First-principles data

When SbCl5·H2O [P1] is calculated with optB86b-vdW, the mass per unit volume is 2.58 g/cc and the formation energy with respect to competing phases is 104 meV/atom.
We ran DFT-r2SCAN on YLi<sub>2</sub>BS<sub>4</sub> [I-42m, #121] and found that its mass per unit volume is 3.00 g/cc, its formation energy with respect to competing phases is 71 meV/atom and its E<sub>coh</sub> per atom is 4.61 eV atom⁻¹.
We ran DFT-r2SCAN on Ni2In-type GaNiMn and found that its ΔE<sub>f</sub> is -0.37 eV atom⁻¹.
When Pd<sub>3</sub>Ag<sub>2</sub>O<sub>8</sub> [C2/m, #12] is calculated with DFT-r2SCAN, the mean atomic volume is 12.4 Å³/atom.